compound  symmetry  system  method  remark  result
Mo1 S2 Se2 Te2 W2  Cm  -  HSE06+D3  -  mixing energy relative to W2MoS4Te2 and W2MoSe4Te2 in the Cm structure 9.490 meV atom⁻¹
Al5 Ga1 Mn2  Pnnm  -  r2SCAN  doubtful: it includes the strain energy of another functional's geometry  mixing energy relative to MnGa3 and MnAl3 in the P42/mnm structure -9.616 meV atom⁻¹
C7 Ta5 Ti2  R-3m  silicon on the carbon site (Si(C)) (site 1 of 4), doped with 4.76% silicon  PBEsol  -  density of states N(E) averaged over approximately EF ± 0.4 eV 0.305 states/eV per atom
Au1 Br3 Cs4  Cmmm  neutral bromine on the gold site (Br(Au)), 32 atoms per supercell, pure elements as reference  SevenNet-l3i5 (machine-learned potential)  -  defect formation energy -3.15 eV
Se2 V1  -  iodine on the selenium site (I(Se)) in a sheet, doped with 12.5% iodine  optB86b-vdW+U  -  total magnetic moment per cell 5 Bohr magnetons; max. atomic spin moment ms 1.593 Bohr magnetons
As1 Se3 Tl3  R3m  neutral thallium vacancy (V(Tl)), 28 atoms per supercell, pure elements as reference  PBEsol  -  defect formation energy 1.22 eV
Cr2 N5 Ti1 Zr2  R3m  neutral chromium vacancy (V(Cr)) (site 1 of 2), 40 atoms per supercell, pure elements as reference  r2SCAN  not the ground state; doubtful: the cell isn't fully relaxed  defect formation energy 1.29 eV
wurtzite-stannite Cu2ZnGeS4  Pmn2_1  boron on the germanium site (B(Ge)), 1 in every 4 substituted  PBEsol+D3  doubtful: it includes the strain energy of another functional's geometry  ΔE_sub -0.10 eV
InGaSe2  P-6m2  Br substituting for Se (site 2 of 4), 1 in 24  HSE06+D3(BJ)  doubtful  theoretical maximum gap around the Fermi energy 1.008 eV
Au1 Ca1 Ga1  C2/m  (100) face, 7.7-Å-thick slab  SCAN+rVV10  -  theoretical band-gap energy 0.00 eV
As3 Ga7 N2 P2  P1  neutral gallium vacancy (V(Ga)) (site 4 of 7), cell size N_atoms = 28  LDA  -  theoretical energy separation between the highest filled and lowest empty states 0.000 eV
AuAlS2  C2/c  -  HSE06  -  theoretical band-gap energy 1.52 eV